Calculated properties

formula & symmetry & theory & result \\
\hline
C24H38N6O4P2PdS4 & P-1 & r2SCAN+rVV10 & mean S Bader volume 27.1 Å³ \\
Pd$_{3}$Ga$_{2}$ & No. 166 & r2SCAN & mean Pd Bader volume 16.5 Å³; mean Ga Bader volume 11.9 Å³ \\
Y$_{6}$SbO$_{12}$ & No. 148 & r2SCAN & mean Y Bader volume 12.4 Å³; mean Sb Bader volume 9.2 Å³; mean O Bader volume 14.5 Å³ \\
Ni$_{2}$RhPtGe$_{2}$ & No. 99 & r2SCAN & mean Ni Bader volume 10.6 Å³; mean Rh Bader volume 16.0 Å³; mean Pt Bader volume 18.2 Å³; mean Ge Bader volume 12.0 Å³ \\
Rh4CuZn5 & P4/mmm & r2SCAN & mean Rh Bader volume 16.2 Å³; mean Cu Bader volume 12.6 Å³; mean Zn Bader volume 10.8 Å³ \\
Rb2K2RhO4 & C2/m & r2SCAN & mean Rb Bader volume 25.8 Å³; mean K Bader volume 19.5 Å³; mean Rh Bader volume 17.1 Å³; mean O Bader volume 17.1 Å³ \\
Sr$_{4}$Sn$_{5}$Si$_{2}$ & No. 10 & r2SCAN & mean Sr Bader volume 21.1 Å³; mean Sn Bader volume 37.6 Å³; mean Si Bader volume 29.1 Å³ \\
titanium monoaluminide & No. 51 & r2SCAN & mean Ti Bader volume 13.2 Å³; mean Al Bader volume 19.1 Å³ \\
Ba$_{4}$Pd$_{2}$Zn & No. 8 & r2SCAN & mean Ba Bader volume 36.4 Å³; mean Pd Bader volume 38.1 Å³; mean Zn Bader volume 41.0 Å³ \\
C$_{16}$H$_{14}$N$_{2}$O$_{5}$ & No. 2 & r2SCAN+rVV10 & mean C Bader volume 9.8 Å³; mean H Bader volume 6.0 Å³; mean O Bader volume 16.1 Å³; mean N Bader volume 7.0 Å³ \\
Ca$_{5}$Ga$_{2}$P$_{6}$ & No. 55 & r2SCAN & mean Ca Bader volume 13.6 Å³; mean Ga Bader volume 15.6 Å³; mean P Bader volume 31.0 Å³ \\
C$_{14}$H$_{8}$Br$_{2}$O$_{2}$ & No. 18 & r2SCAN+rVV10 & mean C Bader volume 10.0 Å³; mean H Bader volume 5.9 Å³; mean O Bader volume 17.0 Å³; mean Br Bader volume 35.4 Å³ \\
FeRh$_{8}$ & No. 139 & r2SCAN & mean Fe Bader volume 10.0 Å³; mean Rh Bader volume 14.1 Å³ \\
Pd2PtAg5 & Pbam & r2SCAN & mean Pd Bader volume 16.6 Å³; mean Pt Bader volume 18.7 Å³; mean Ag Bader volume 15.7 Å³ \\
NdEr$_{3}$S$_{6}$ & No. 11 & r2SCAN & mean Nd Bader volume 18.7 Å³; mean Er Bader volume 14.8 Å³; mean S Bader volume 28.1 Å³ \\
V$_{6}$CrSn & No. 200 & r2SCAN & mean V Bader volume 12.7 Å³; mean Cr Bader volume 15.4 Å³; mean Sn Bader volume 21.4 Å³ \\